DFT results

underdense amorphous InGaZnO$_{4}$ of density 4.75 g/cm³, Zn atom (bonded to 4 O at 1.91 to 2.06 Å), non-defective cell, melt-quench realization 5 by HSE06 on r2SCAN geometries (remark: such values missed their lab check; a learned potential made the glass) -> C_Q(⁶⁷Zn) -19.8 MHz
a-Ga-Zn-O (cation ratio Ga:Zn = 1:5), Zn atom (bonded to 4 O; to 5 O without the defect; 2.76 Å from the defect) at an O vacancy holding one H (charge +1; as H on metal; the missing O was bonded to 4 Zn; nearest metals Zn at 1.7 Å, Zn at 2.1 Å, Zn at 2.8 Å, Zn at 3.2 Å and Zn at 3.6 Å) by LAK on r2SCAN geometries (remark: such values missed their lab check; a learned potential made the glass; includes a lasting rearrangement of the glass) -> C_Q(⁶⁷Zn) 21.6 MHz
a-InGaZnO (In:Ga:Zn = 1:3:6), Zn atom (bonded to 4 O at 1.83 to 2.10 Å), non-defective cell, melt-quench realization 4 by r2SCAN with semicore states (remark: such values missed their lab check; a learned potential made the glass) -> C_Q(⁶⁷Zn) -27.8 MHz
a-In-Zn-O (cation ratio In:Zn = 1:5), Zn atom (bonded to 4 O at 1.92 to 2.12 Å) (the lower in coupling of 2 such), non-defective cell, melt-quench realization 1 by r²SCAN (remark: such values missed their lab check; a learned potential made the glass; the sign means little, as η is near 1) -> C_Q(⁶⁷Zn) -18.8 MHz, asymmetry η$_{Q}$ of the quadrupole coupling tensor 0.96
amorphous In-Ga-Zn oxide (In:Ga:Zn = 1:1:2), Zn atom (bonded to 5 O; 3.98 Å from the defect) at interstitial H (charge -1; as H on metal; nearest metals Zn at 1.7 Å, Ga at 1.7 Å, Zn at 2.9 Å, Zn at 3.0 Å and In at 3.3 Å) by HSE06 on r2SCAN geometries (remark: such values missed their lab check; a learned potential made the glass; usually not the lowest form at this charge; includes a lasting rearrangement of the glass) -> C_Q(⁶⁷Zn) 17.4 MHz
amorphous In-Ga-Zn oxide (In:Ga:Zn = 4:2:3), Zn atom (bonded to 5 O; 3.94 Å from the defect) at an O vacancy holding one H (charge -1; as H on metal; the missing O was bonded to 1 In, 1 Ga and 2 Zn; nearest metals Zn at 1.6 Å, In at 2.0 Å, In at 2.2 Å, Zn at 2.3 Å and Ga at 3.0 Å) by HSE06 on r2SCAN geometries (remark: such values missed their lab check; a learned potential made the glass; it may ionize in a larger cell; metals trap two of the electrons, and in HSE06 such forms are almost never as stable as charge +1) -> C_Q(⁶⁷Zn) 13.5 MHz
a-In-Zn-O (cation ratio In:Zn = 1:3), Zn atom (bonded to 5 O at 1.97 to 2.17 Å), non-defective cell, melt-quench realization 1 by r²SCAN (remark: such values missed their lab check; a learned potential made the glass) -> C_Q(⁶⁷Zn) 13.9 MHz, asymmetry η$_{Q}$ of the quadrupole coupling tensor 0.22
a-InGaZnO (In:Ga:Zn = 2:1:2), Zn atom (bonded to 4 O; 3.59 Å from the defect) at an O vacancy holding one H (charge +1; as H on metal; the missing O was bonded to 3 In and 1 Ga; nearest metals Ga at 1.9 Å, In at 2.2 Å, In at 2.4 Å, In at 2.5 Å and Ga at 3.4 Å) by LAK on r2SCAN geometries (remark: such values missed their lab check; a learned potential made the glass) -> C_Q(⁶⁷Zn) 24.1 MHz
a-InGaZnO (In:Ga:Zn = 5:1:3), Zn atom (bonded to 4 O; to 5 O without the defect; 2.24 Å from the defect) at an O vacancy (charge 0; the missing O was bonded to 2 In and 1 Zn; nearest metals In at 1.4 Å, In at 2.1 Å, Zn at 2.2 Å, In at 3.2 Å and Zn at 3.3 Å) by r²SCAN (remark: such values missed their lab check; a learned potential made the glass) -> C_Q(⁶⁷Zn) -25.6 MHz, asymmetry η$_{Q}$ of the quadrupole coupling tensor 0.51
a-InGaZnO (In:Ga:Zn = 1:1:4), Zn atom (bonded to 4 O; 2.47 Å from the defect) at interstitial H (charge +1; as a hydroxyl; nearest metals Ga at 2.5 Å, Zn at 2.5 Å, Zn at 2.5 Å, Zn at 2.6 Å and Zn at 2.9 Å) by LAK on r2SCAN geometries (remark: such values missed their lab check; a learned potential made the glass) -> C_Q(⁶⁷Zn) -20.8 MHz
a-In-Zn-O (cation ratio In:Zn = 1:2), Zn atom (bonded to 4 O at 1.91 to 2.07 Å), non-defective cell, melt-quench realization 1 by HSE06 on r2SCAN geometries (remark: such values missed their lab check; a learned potential made the glass; the sign means little, as η is near 1) -> C_Q(⁶⁷Zn) -20.6 MHz
a-In-Zn-O (cation ratio In:Zn = 1:1), Zn atom (bonded to 4 O; 2.75 Å from the defect) at interstitial H (charge -1; as a hydroxyl; nearest metals Zn at 2.5 Å, Zn at 2.5 Å, Zn at 2.6 Å, In at 2.6 Å and In at 2.6 Å) by r²SCAN (remark: such values missed their lab check; a learned potential made the glass; metals trap two of the electrons, and in HSE06 such forms are almost never as stable as charge +1) -> C_Q(⁶⁷Zn) 41.5 MHz, asymmetry η$_{Q}$ of the quadrupole coupling tensor 0.19
a-InGaZnO (In:Ga:Zn = 3:1:2), Zn atom (bonded to 5 O at 1.90 to 2.35 Å), non-defective cell, melt-quench realization 3 by r2SCAN with semicore states (remark: such values missed their lab check; a learned potential made the glass) -> C_Q(⁶⁷Zn) -28.3 MHz
amorphous In-Ga-Zn oxide (In:Ga:Zn = 1:2:1), Zn atom (bonded to 5 O; 3.20 Å from the defect) at an O vacancy holding one H (charge -1; as H on metal; the missing O was bonded to 1 In, 2 Ga and 1 Zn; nearest metals Ga at 1.6 Å, In at 1.8 Å, Ga at 2.1 Å, Zn at 2.6 Å and Zn at 3.6 Å) by LAK on r2SCAN geometries (remark: such values missed their lab check; a learned potential made the glass; metals trap two of the electrons, and in HSE06 such forms are almost never as stable as charge +1) -> C_Q(⁶⁷Zn) -20.9 MHz
a-InGaZnO (In:Ga:Zn = 2:1:1), Zn atom (neighbours O at 1.89, 1.94 and 1.98 Å; H at 1.67 Å; nearest metal Zn at 2.99 Å; 1.67 Å from the defect) at an O vacancy holding one H (charge -1; as H on metal; the missing O was bonded to 3 In and 1 Zn; nearest metals Zn at 1.8 Å, In at 2.2 Å, In at 2.7 Å, In at 2.8 Å and In at 3.4 Å) by r²SCAN (remark: such values missed their lab check; a learned potential made the glass; it may ionize in a larger cell; metals trap two of the electrons, and in HSE06 such forms are almost never as stable as charge +1) -> C_Q(⁶⁷Zn) 13.9 MHz, asymmetry η$_{Q}$ of the quadrupole coupling tensor 0.64
a-InGaZnO (In:Ga:Zn = 2:1:3), Zn atom (bonded to 5 O; 2.74 Å from the defect) at interstitial H (charge -1; as a hydroxyl; nearest metals In at 2.5 Å, Zn at 2.7 Å, In at 2.8 Å, In at 2.8 Å and In at 3.1 Å) by LAK on r2SCAN geometries (remark: such values missed their lab check; a learned potential made the glass; it may ionize in a larger cell; metals trap two of the electrons, and in HSE06 such forms are almost never as stable as charge +1; includes a lasting rearrangement of the glass) -> C_Q(⁶⁷Zn) 15.1 MHz